{"formula": "amorphous Ga-Zn-O with Ga:Zn = 2:1", "case": "O atom (bonded to 2 Ga and 1 Zn at 1.83 to 2.14 Å), melt-quench model no. 6, without defects", "xc": "r²SCAN with semicore states", "remark": "such values missed their lab check; a learned potential made the glass; the sign means little, as η is near 1", "C_Q (e²qQ/h) of ¹⁷O [MHz]": 3.61}
{"formula": "dissociation of adsorbed Mo((CH3)3CN)2(N(CH3)2)2 into Mo((CH3)3CN)(N(CH3)2)2 and (CH3)3CN, both adsorbed, on molybdenum (321) precovered by 5.4 Al atoms per square nanometre", "case": "1.67 nm² of surface per periodic cell", "xc": "RPBE//rev-vdW-DF2", "TS energy vs. gas-phase reactant [eV]": 1.01}
{"formula": "Ru(cod)(CO)3 adsorbed on Ru(0001) precovered with 7.5 O per nm²", "case": "1.59 nm² cell, cod: 1,5-cyclooctadiene", "xc": "optB88-vdW//rev-vdW-DF2", "remark": "the same calculation in rev-vdW-DF2 missed its lab check on clean surfaces; a ligand is bound by another atom than usual", "E_ads (negative if bound) [eV]": -2.82, "ΔΔE_ads vs. clean surface (positive = weaker binding) [eV]": 1.12}
{"formula": "charge-compensated Mg-doped tetragonal Hf0.25Zr0.75O2 (P42/nmc) with Mg on 6.25% of cation sites and vacancies on 3.12% of O sites", "case": "0 GPa, Zr23Hf7Mg2O62 quasirandom supercell, single configuration", "xc": "r²SCAN", "remark": "not checked against measurements; the tetragonal cell is distorted, and is tetragonal only on average", "orientationally averaged ε∞": 4.83}